{"formula": "Pt2Se6Zr", "sg": "P-3m1", "case": "Ta-for-Zr substitution (Ta_Zr), site fraction 1/4", "xc": "r²SCAN+D3(BJ)", "ΔE_sub [eV]": 2.2}
{"formula": "Al5As7In2", "sg": "Cm", "case": "Zn-for-Al substitution (Zn_Al) (site 2 of 5), site fraction 1/15", "xc": "rev-vdW-DF2", "remark": "doubtful: it includes the strain energy of another functional's geometry", "ΔE_sub [eV]": 1.2}
{"formula": "Al4Cu4Mo3", "sg": "Cm", "case": "Au-for-Cu substitution (Au_Cu) (site 4 of 4), site fraction 1/12", "xc": "r²SCAN+rVV10", "ΔE_sub [eV]": 0.1}
{"formula": "ScZrSnC", "sg": "P-6m2", "xc": "PET-OMAD-S (machine-learned potential)", "E_form [eV atom⁻¹]": -0.8}
{"formula": "(100)-oriented InNi2Sc2 surface", "sg": "P4/mbm", "case": "7.1 Å thick layer", "xc": "PBEsol", "vacuum work function [eV]": 3.4}
{"formula": "Cd3Zn4Se7", "sg": "R3", "case": "neutral Se vacancy (next to 2 Cd and 2 Zn), 28-atom cell, from the pure elements", "xc": "r2SCAN", "defect formation energy [eV]": 3.1}
{"formula": "As3Ga3InP", "sg": "Pmm2", "xc": "PBEsol", "theoretical maximum bandgap in the neighbourhood of the Fermi energy [eV]": 0.405, "theoretical energy of the lowest unoccupied state relative to the highest occupied state [eV]": 0.405}
{"formula": "MgCuP", "sg": "P-62m", "case": "(10-10) surface, 16.3 Å film", "xc": "r²SCAN+rVV10", "surface formation energy [J m⁻²]": 1.3}
{"formula": "Mn2Rh9Cu", "sg": "P4/mmm", "case": "neutral Rh vacancy (site 3 of 4), 48-atom cell", "xc": "PBEsol", "D(E) averaged from about 0.4 eV below to about 0.4 eV above E_F [states/eV per atom]": 1.240, "spin polarisation near the Fermi level [%]": 25.53, "maximum atom-resolved spin moment [Bohr magnetons]": 2.600}
{"formula": "(100)-oriented orthorhombic AgInSe2 surface", "case": "3.7 Å thick layer", "xc": "HSE06", "ionization potential [eV]": 6.3}
{"formula": "(110)-oriented Al2NP surface", "sg": "Pmc21", "case": "12.0 Å thick layer", "xc": "r2SCAN", "ionization potential [eV]": 5.4}
{"formula": "BaS3Sn", "sg": "Pnma", "xc": "r2SCAN", "median energy of optical excitations [eV]": 5.860}
{"formula": "CGe3Si4", "sg": "Pmm2", "case": "Pb-for-Si substitution (Pb_Si) (site 8 of 8), 12.5% Pb doping", "xc": "r2SCAN", "a-axis length [Å]": 3.737, "lattice parameter b [Å]": 3.828, "unit-cell edge length c [Å]": 21.79, "average of the 2 shortest interatomic distances from the doping site [Å]": 2.354, "volume change per atom [%]": 6.184}
{"formula": "MgLa2", "sg": "Cmcm", "case": "(100) surface, 5.7 Å film", "xc": "PET-OMat-S (machine-learned potential)", "surface formation energy [J m⁻²]": 0.7}
{"formula": "(101)-oriented AlHf4P surface", "sg": "P4/mcc", "case": "8.2 Å thick layer", "xc": "r²SCAN+SOC", "vacuum work function [eV]": 3.6}
{"formula": "CoFeSi2Sr", "sg": "I-4m2", "xc": "PET-OMat-S (machine-learned potential)", "remark": "without LO-TO splitting", "highest Γ-point phonon frequency [1/cm]": 405}